r²SCAN+rVV10 run on MgCd3Se4 [P-43m], (100) surface, ending in half a plane of Cd over 2 Se finished: γ_surf = 0.60 J/m2